Computed values

We ran DFT-LDA on BaIrRhO6 in P312 (ε_[0001] = +0.5%, uniaxial) and found that its electronic density of states near the Fermi level (within about 0.2 eV) is 0.672 states/eV per atom, its E(ε) − E(0) is 0.087 meV per atom and its applied uniaxial stress (σ > 0 for tension) is 0.360 GPa.
We ran DFT-LDA on Ca2Cu2SbAs in P-6m2 and found that its electronic density of states near the Fermi level (within about 0.2 eV) is 0.192 states/eV per atom.
We ran rVV10 on Ca2LaO2 in R-3m and found that its electronic density of states near the Fermi level (within about 0.2 eV) is 0.454 states/eV per atom.
When AgZn5 in P-62m is calculated with DFT (PBEsol), the electronic density of states near the Fermi level (within about 0.2 eV) is 0.157 states/eV per atom, the Voigt–Reuss–Hill shear modulus is 52.52 GPa, the E_VRH is 134.7 GPa, the stiffness matrix element C11 is 166.9 GPa, the stiffness matrix element C12 is 59.84 GPa and the stiffness matrix element C13 is 79.72 GPa.
When CuScSn in P6_3mc (cell parameters taken from CuTiSn) is calculated with DFT (PBEsol), the electronic density of states near the Fermi level (within about 0.2 eV) is 0.616 states/eV per atom.
We ran DFT-LDA on La3As2S in Immm and found that its electronic density of states near the Fermi level (within about 0.2 eV) is 0.318 states/eV per atom.
When CsCl-type VRu ((110) biaxial strain, ε = +3%) is calculated with GW (G0W0 from PBE), the electronic density of states near the Fermi level (within about 0.2 eV) is 1.806 states/eV per atom and the Fermi velocity averaged over the Fermi surface is 2.528 10⁵ m/s.
We ran HSE06 hybrid DFT on MnFe2Co3 in P4/mmm ((110) biaxial strain, ε = -1.2%) and found that its electronic density of states near the Fermi level (within about 0.2 eV) is 0.201 states/eV per atom, its spin polarisation in the vicinity of the Fermi level is -5.03 %, its largest on-site spin moment is 3.637 μB, its E(ε) − E(0) is 4.106 meV per atom and its ⟨σ∥⟩ (tension positive) is -4.569 GPa.
When Ti3SnH in Pm-3m is calculated with DFT-LDA, the electronic density of states near the Fermi level (within about 0.2 eV) is 1.223 states/eV per atom.
When MgLaAg2Cu2 in P-3m1 is calculated with DFT (PBEsol), the electronic density of states near the Fermi level (within about 0.2 eV) is 0.403 states/eV per atom, the Voigt–Reuss–Hill shear modulus is 27.16 GPa, the E_VRH is 73.06 GPa, the stiffness matrix element C11 is 133.3 GPa, the stiffness matrix element C12 is 85.10 GPa and the stiffness matrix element C13 is 46.12 GPa.
We ran r2SCAN meta-GGA on MoRu2RhAl2 in P4mm and found that its electronic density of states near the Fermi level (within about 0.2 eV) is 0.532 states/eV per atom, its intraband plasma frequency ωp (isotropic average) is 5.346 eV, its intraband plasma frequency ωp (E ∥ ab) is 6.250 eV, its c-axis unscreened plasma energy is 2.761 eV, its ρ × λ (directional average) is 10.23 10⁻¹⁶ Ω m² and its ρλ figure of merit for basal-plane transport is 7.308 10⁻¹⁶ Ω m².
When MgZr3Ti2 in P4/mmm is calculated with r²SCAN-L, the electronic density of states near the Fermi level (within about 0.2 eV) is 1.128 states/eV per atom.